HISS predicts that a (110) slab of In2GeTe in No. 122 (slab thickness = 4.5 Å) has a calculated smallest valence-to-conduction band gap at the same k-point of 2.014 eV.
r²SCAN predicts that gallium replacing indium in In2Au2Ni3 in No. 166 (12.5% Ga doping) has a D(E) averaged from about 0.4 eV below to about 0.4 eV above EF of 0.562 states/eV per atom.